DFT results

Hf2CrN3 in Immm (-0.75% biaxial strain in the (001) plane) was studied in OFR2, where its net magnetic moment μ equals 0.41 μ_B/atom.
SnIrCoMn in Pmmm, no. 47 was studied in PBEsol+SOC, where its net magnetic moment μ equals 1.14 μ_B/atom.
MnCu2SiSe4 in I-42m, no. 121 was studied in r2SCAN meta-GGA, where its net magnetic moment μ equals 0.62 μ_B/atom.
Al4Cr5Si in P4/mmm, no. 123 was studied in PBEsol+SOC, where its net magnetic moment μ equals 1.10 μ_B/atom.